First-principles data

When Li4TaCu3P4 in P-43m is calculated with r²SCAN+rVV10, the net magnetic moment is 0.00 μB/atom. We ran r²SCAN+U on Sr8ScV3O16 in P-1 (remark: the magnetic order is undecided) and found that its net magnetic moment is 0.07 μB/atom. We ran DFT-r2SCAN on cerium osmium boride (CeOs₂B₂) in Fddd (remark: the magnetic order is undecided) and found that its net magnetic moment is 0.10 μB/atom. We ran DFT-r2SCAN on CuInZrSeS2 in Cmcm and found that its net magnetic moment is 0.00 μB/atom.